PBEsol gives Cs2CuAs [#63] an electron effective mass m* of 0.40 m0.
r²SCAN gives In4P3As [#156] an electron effective mass m* of 0.06 m0.
optPBE-vdW predicts that BaCa2MgSnSiO8 [#143] has an electron effective mass m* of 0.54 m0.
r²SCAN+D3(BJ)-ATM gives CsRhSe2 [#164] (remark: doubtful) an electron effective mass m* of 0.41 m0.
PBEsol predicts that ScGaO3 [#185] has an electron effective mass m* of 0.43 m0.
r²SCAN predicts that KPH [#1] has an electron effective mass m* of 0.50 m0.
PBEsol predicts that Ca4GeTeSe4 [#87] has an electron effective mass m* of 0.14 m0.
PBEsol gives YScTa2Ir4Sb2P2 [#6] an electron effective mass m* of 0.32 m0.